Calculated properties

[binary-encounter-Bethe (BEB) theory on G0W0 levels//ωB97X-D3(BJ)] gaseous CaF, name: calcium monofluoride (remark: this method missed its lab check): total electron ionization (EI) cross-section maximum = 5.48 Å²
[HSE06 ΔSCF on r2SCAN geometries] gallium zinc oxide (amorphous, 1 Ga per 2 Zn), metal with a share of the trapped electrons at interstitial H (charge -1; with two electrons trapped on metals) (remark: not checked against measurements; a learned potential made the glass; without the cell's charged background, about 0.2 eV higher per unit of positive charge; some sites may ionize in a larger cell; some sites aren't minima in HSE06; most sites include a lasting rearrangement of the glass; most sites are probably less stable than at charge +1): Ga 2p BE shift vs. the defect-free film's Ga mean (average of 18 Ga sites) = -0.75 eV, Ga 2p CLS (min. of 18 Ga sites, site BE minus average Ga BE in the defect-free film) = -1.41 eV, Ga 2p binding energy minus its mean over Ga atoms in the defect-free film, highest of 18 sites where the atom in question is Ga = 0.08 eV
[r2SCAN meta-GGA] Ta at the coincidence boundary between Cu (111) and 3C-SiC (-1-1-1) terminated by C, most stable site, one solute atom per 0.72 nm², matched at 13:9 surface cells, rotated by 13.9°, SiC strained by -1.4% and -1.4% (remark: an idealized interface, with no sites tried inside the SiC): nearest C neighbour distance from the Ta solute = 2.17 Å, nearest Cu neighbour distance from the Ta solute = 2.57 Å, nearest Si neighbour distance from the Ta solute = 2.71 Å, Ta solute charge from Bader analysis = 1.72 e, on-site moment of the Ta solute by Hirshfeld population analysis = 0.00 Bohr magnetons, Voronoi cell volume of the Ta solute = 11.6 Å^3
[r2SCAN-D4//ωB97X-D3(BJ)] gaseous Pt(OH)(dmap), name: (1-dimethylamino-2-propoxo)(hydroxo)platinum (remark: not checked against measurements; lacks the spin-orbit correction): E(neutral) − E(anion) at the anion's equilibrium geometry = 1.82 eV
[r2SCAN meta-GGA] V_O containing one H in amorphous In_4Sn_1Zn_1O_x (remark: a learned potential made the glass; not checked against measurements): SD over sites of the vacancy-filling reaction energy per H atom, H2 gas as source, charge 0 before and +1 after filling, EF = E_CBM = 0.27 eV, SD over sites of the vacancy-filling reaction energy per H atom, H2 gas as source, charge +2 before and +1 after filling, EF = E_CBM = 0.46 eV
[transition-state theory on RPBE//r2SCAN+rVV10] hydroxylated rutile SnO2(110) with 4.7 terminal OH and 4.7 bridging OH per nm², reaction O-H* + O-GaEt2* → (O)2GaEt* + C2H6 (later ligand exchange; following O-H* + GaEt3 → O-GaEt2* + C2H6; the grafted Ga is bonded to one O and one OH of the surface), 1.29 nm² cell (remark: r2SCAN+rVV10 missed its lab check on barriers; a lower path may exist; other bonds change too; sensitive to the slab's thickness): base-10 logarithm of the barrier-crossing rate constant in s⁻¹ at 100 °C = -0.9, base-10 logarithm of the barrier-crossing rate constant in s⁻¹ at 200 °C = 1.9, base-10 logarithm of the barrier-crossing rate constant in s⁻¹ at 300 °C = 3.7, base-10 logarithm of the barrier-crossing rate constant in s⁻¹ at 400 °C = 4.9
[r2SCAN+rVV10] one Y atom on a free-standing 1H-MoTe2 sheet with an O impurity on one Te site of the upper surface, at its deepest site (remark: at its deepest site the atom has taken the place of one Mo, which it pushed off): atom height above the monolayer mid-plane = 0.35 Å, QB(Y) = 1.73 e, site-projected moment of Y (Hirshfeld scheme) = 0.10 Bohr magnetons, net spin magnetization = 1 Bohr magnetons, nearest-neighbor Y–O distance = 2.06 Å, nearest-neighbor Y–Mo distance = 2.75 Å
[rev-vdW-DF2] hydroxylated α-Al2O3(0001) slab bearing 15.3 bridging OH per square nanometer of surface, band of the C-H stretch of CH2 bonded to two C (the lower in wavenumber of 2 such; one mode per cell) at the reacting site after the step Ru(chd)(CO)3 → Ru(chd)(CO)2* + CO (chd = 1,3-cyclohexadiene), 1.4 nm² cell (remark: such values missed their lab check in r2SCAN+rVV10; the product may have lower forms): harmonic frequency = 2904 cm⁻¹
[rev-vdW-DF2] the reaction Rh(C2H4)2(acac)* → Rh(CH3C(O)CHC(CH2)O)(C2H4)2* + H* on Rh(111) precovered with 15.9 Zn per nm², 1.57 nm² cell, acac: acetylacetonate: dTS(C-H), breaking bond = 2.02 Å, abs(ν_imag) at the TS, rigid slab = 143 cm⁻¹, net Bader charge on the adsorbate in the activated complex = -0.80 e, E_ZPE(TS) − E_ZPE(IS) = -0.22 eV
[HSE06 on r2SCAN geometries] indium zinc oxide (amorphous, 1 In per 5 Zn), Zn atom (bonded to 4 O; 2.04 Å from the defect) at an O vacancy (charge 0; the missing O was bonded to 4 Zn; nearest metals Zn at 1.6 Å, Zn at 1.7 Å, Zn at 1.8 Å, Zn at 2.0 Å and Zn at 3.4 Å) (remark: such values missed their lab check; a learned potential made the glass): ⁶⁷Zn quadrupolar coupling constant C_Q = 19.7 MHz
[r2SCAN meta-GGA] nitrogen vacancy (V_N) in the vicinity of the HfO2/GaN(0001) interface, 3.5 Å into the GaN from interface 2, the N face, (000-1), of GaN against HfO2, at a site bonded to 4 Ga (remark: one site in one model; one charge is only metastable; the same calculation in HSE06 missed its lab check): Fermi level position above the GaN VBM where the stable charge state changes between +1 and 0 = 2.59 eV, Fermi level position above the GaN VBM where the stable charge state changes between +1 and -1 = 2.52 eV, Fermi level position above the GaN VBM where the stable charge state changes between 0 and -1 = 2.45 eV
[r2SCAN+rVV10] (2×1)-reconstructed Si(100) surface with each dimer atom capped by a single H, etch step (*Si)2(*SiH)Si(NH2) + HCl(g) → (*Si)2SiCl(NH2) + *SiH2 (HCl breaking the Si-Si dimer bond), 1.18 nm² cell (remark: a proton is already shared or passed in the adsorbed state): barrier ZPE correction (referenced to the adsorbed initial state) = -0.18 eV, ΔE_ZPE of adsorption into the pre-reaction state = 0.17 eV
[r2SCAN+rVV10] Q³ α-cristobalite SiO2(101) surface (4.9 SiOH nm⁻²), band of the bend of OH bonded to Si (the higher in wavenumber of 2 such; one mode per cell) at the reacting site after the step O-H* + Hf(MeCp)2Me(OMe) → O-Hf(MeCp)Me(OMe)* + MeCpH, 1.6 nm² cell (remark: not checked against measurements; the product may have lower forms): infrared intensity I⊥ (per cell, field perpendicular to the surface plane) = 2.3 km/mol
[r2SCAN meta-GGA] excess Ir atom in BPSG with B:P:Si = 3:2:14, charge 0, mean over cells (remark: the glass is a bond-switching model): Bader charge of Ir at the transition state of migration = -0.10 e, N↑ − N↓ at the saddle point of migration = 1 Bohr magnetons, nearest-neighbor distance of Ir at the transition state of migration = 2.01 Å, strain energy of the amorphous host at the migration saddle point = 4.50 eV
[rev-vdW-DF2] Si3H8* → SiH3SiH2SiH2* + H* step on Ni/Si-terminated NiSi(111) carrying 1.9 preadsorbed acetylacetonate (acac) ligands per nm², 1.54 nm² cell, acac: acetylacetonate (remark: this method missed its lab check on clean surfaces' barriers): reverse activation barrier from the separately adsorbed products = 1.46 eV, transition-state energy relative to the gas-phase reactant = -0.20 eV
[LAK on r2SCAN geometries] amorphous mixed oxide of indium, gallium and zinc in the atomic proportions 5:1:6, In atom (bonded to 6 O; 3.44 Å from the defect) at an O vacancy (charge +2; the missing O was bonded to 2 In and 2 Zn; nearest metals In at 2.2 Å, Zn at 2.5 Å, Zn at 2.5 Å, Zn at 2.9 Å and Zn at 3.2 Å) (remark: such values missed their lab check, which had only other elements; a learned potential made the glass; includes a lasting rearrangement of the glass): ¹¹⁵In quadrupole coupling C_Q (eQV_zz/h) = 148 MHz
[harmonic transition-state theory on rev-vdW-DF2] reaction Co(acac)2* → Co(acac)* + acac* on Co/Si-terminated CoSi(100) precovered with 3.8 I per nm², 1.56 nm² cell, acac: acetylacetonate (remark: this method missed its lab check on clean surfaces' barriers; a pose with a barely broken bond is lower; an adsorbed state may be short-lived; the surface itself rearranges; the search may have missed a lower arrangement of the layer; a lower path may have been missed; only an estimate, as no saddle converged; may be too fast, as any rise to the separated fragments isn't counted): log10(k1/s⁻¹), forward step, T = 200 °C = 8.1, log10(k1/s⁻¹), forward step, T = 300 °C = 9.0, log10(k1/s⁻¹), forward step, T = 400 °C = 9.5
[r2SCAN meta-GGA] a-InGaZnO4 model prepared by cooling at 270 K/ps, O atom (bonded to 3 Ga and 1 Zn; 3.04 Å from the defect) at an O vacancy with one H 3.5 Å away (charge -1; as H on metal; the missing O was bonded to 1 In and 3 Zn; the metals nearest to the vacant site are In at 1.6 Å, In at 1.8 Å, Zn at 2.0 Å, Zn at 3.6 Å and In at 3.9 Å) (remark: such values missed their lab check; a learned potential made the glass; metals trap two of the electrons, and in HSE06 such forms are almost never as stable as charge +1; includes a lasting rearrangement of the glass): ¹⁷O C_Q = -3.38 MHz, quadrupolar asymmetry parameter ηQ = 0.29
[CCSD(T)//ωB97X-D3(BJ)] gas-phase formation of Sn(SiHCl2)Cl and HCl from SnCl2 and SiH2Cl2 by silylation (remark: not checked against measurements): ΔH_rxn at 298 K = 129.1 kJ mol⁻¹
[r2SCAN+rVV10] bare (111)-oriented Ir, band of the Ir-C stretch of CH2 bonded to C and Ir (2 modes per cell) at the reacting site after the step ZnEt* → Zn* + Et* (earlier: ZnEt2 dissociates at its bond to Et), 1.0 nm² cell (remark: the product may have lower forms): average length of the stretching bonds = 2.130 Å
[HISS] zinc-blende GaP (F-43m), vanadium (V, which isn't a vacancy) on Ga's site, net spin 2 μB at charge 0 and 3 μB at charge -1: configuration coordinate displacement ΔQ for the 0/-1 transition = 1.88 amu^½ Å, peak atomic displacement for the 0/-1 charge-state pair = 0.18 Å
[rev-vdW-DF2//r2SCAN+rVV10] bare rutile GeO2(110), reaction Ge* + 2 Al(CH3)3(g) → [2 Al in Ge's place, with 2 CH3 adsorbed]* + Ge(CH3)4(g) at a top Ge atom (originally bonded to 5 O), 1.43 nm² cell (remark: not checked against measurements; a state may be metastable; sensitive to the slab's thickness): energy change of the conversion reaction = -8.43 eV
[optB86b-vdW on r2SCAN geometries] titanium silicide TiSi2 (Cmcm, orthorhombic), vacancy-mediated Ni diffusion, on Ti's site, paired with a vacancy of Ti, axes a < c < b (remark: not checked against measurements): binding energy of the solute–vacancy pair (positive values mean binding) = 0.07 eV
[HSE06 hybrid DFT] oxygen vacancy near the a-La2O3/a-SiO2 interface, 4.0 Å into the amorphous La2O3 from interface 2, at a site bonded to 4 La, Fermi level at the VBM of amorphous La2O3, against O2 molecules (remark: one site in one model; not checked against measurements): formation energy of the defect with charge q = 0 = 6.47 eV, formation energy of the defect with charge q = -1 = 10.80 eV